Computed values

r²SCAN run on Pd2NiSi4 (C2/m), +1.6% uniaxial strain along [100], other dimensions held finished: density of states N(E) averaged over approximately EF ± 0.2 eV = 0.327 states/eV per atom, E(ε) − E(0) = 2.309 meV atom⁻¹, stress along the uniaxial loading direction (positive for tension) = 3.132 GPa
rVV10 run on alpha-Bi2SeO5 (Aem2) finished: bulk modulus K = 53 GPa
r²SCAN run on HfCo5 (Cmmm) finished: density of states N(E) averaged over approximately EF ± 0.2 eV = 0.630 states/eV per atom, spin polarisation in the vicinity of the Fermi level = -56.79 %, largest single-site spin moment (m_max) = 1.780 μB
HSE06+D3(BJ) run on C4H5N3O2 (P1), at 4.5 GPa finished: calculated min. direct gap = 3.173 eV
rev-vdW-DF2 run on Hf3MoS5Te3 (P3m1) finished: cell volume per atom = 23.5 A^3/atom
r²SCAN run on NbSn3S5Se3 (Cm) finished: mean bond length between the Nb site and its 6 nearest neighbours = 2.540 Å
r²SCAN run on Tl5HF4 (C2/m), on the lattice of Cs5HF4 finished: harmonic average of the effective mass of holes over crystal directions = 0.928 m0
PBEsol+SOC run on PtGe3S4 (Pmmm) finished: density of states N(E) averaged over approximately EF ± 0.2 eV = 0.346 states/eV per atom
r²SCAN run on YGaB2O6 (R-3) finished: cell volume per atom = 10.2 A^3/atom
r2SCAN+D3(BJ) run on C30H16N9 (P-1), at 1 GPa finished: magnetic moment = 0.02 Bohr magnetons per atom
r²SCAN run on Sr2Zn3Ga4Si (P-4m2), +1.6% biaxial strain in the (001) plane (remark: doubtful) finished: density of states N(E) averaged over approximately EF ± 0.2 eV = 0.257 states/eV per atom, E(ε) − E(0) = 3.006 meV atom⁻¹
r²SCAN run on LaFeO3 (lanthanum ferrite) (Imma) finished: magnetic moment = 0.00 Bohr magnetons per atom [measured: LaFeO3 (orthorhombic perovskite, Pnma): saturation moment per atom = 0.0088 μB (single crystal, in a saturating field, weak ferromagnetic moment of canted antiferromagnet)]
SevenNet-l3i5 (machine-learned potential) run on Li4NiPtSe4 (Cm) finished: lowest Γ-point phonon frequency excluding acoustic modes (imaginary reported as negative) = 22.99 cm⁻¹
r²SCAN run on Ag12Al5Zn (P-62m) (remark: doubtful: the k-mesh, or the interpolation on it, may be too coarse) finished: unit-cell parameter a = 7.714 Å, lattice parameter c = 5.721 Å
HSE06 run on ScZrNO2 (I2_12_12_1) finished: calculated min. direct gap = 3.857 eV, harmonic average of the effective mass of holes over crystal directions = 0.911 m0
LDA run on Li2CaPbCl6 (R3), -1.5% uniaxial strain along [0001] finished: calculated min. direct gap = 3.974 eV
HSE06 run on LuF3 (lutetium fluoride) (P6_3/mmc) finished: calculated E_gap = 9.96 eV
r²SCAN run on Hf2RuPdP2 (P-4m2) finished: cell volume per atom = 17.6 A^3/atom
GGA-PBEsol run on Zr2VAl3 (R-3m), spins ferromagnetic finished: Debye temperature from elastic wave velocities = 522.6 K
SCAN+rVV10 run on Ta2CrMn (Fm-3m) finished: cell volume per atom = 14.1 A^3/atom
mBEEF run on SrGe2I6 (C2/m), +2% biaxial strain in the (001) plane, other dimensions held finished: electron effective mass = 0.56 m0
rVV10 run on C7H6BrN3O4S2 (P1) (remark: doubtful: the cell isn't fully relaxed) finished: cell volume per atom = 11.5 A^3/atom
OFR2 run on Fe7Cu (Fm-3m) (remark: doubtful: it includes the strain energy of another functional's geometry) finished: ΔEf = 0.16 eV per atom
PET-OMAD-S (machine-learned potential) run on Ga4AlN3As2 (Cm) finished: cell volume per atom = 14.9 A^3/atom